Calculated properties

Task: estimate the r²SCAN+rVV10 result for tetragonal Bi2CaS4 (space group I-42d, #122).
Answer: enthalpy of formation -0.97 eV/atom

Task: estimate the r²SCAN result for monoclinic AuCd2GaO4 (space group C2/m, #12).
Answer: V/N 13.2 Å3/atom

Q: What does r²SCAN give for orthorhombic BiF6Tl (space group Amm2, #38)?
A: The theoretical minimum direct energy gap is 2.74 eV.

Q: What does r²SCAN+U+rVV10 give for cubic CsFeGeO4 (space group F-43m, #216)?
A: The maximum local magnetic moment is 3.81 μ_B, the saturation magnetization is 0.00 T and the energy change from FM to the most stable non-FM ordering is -26.6 meV per magnetic atom.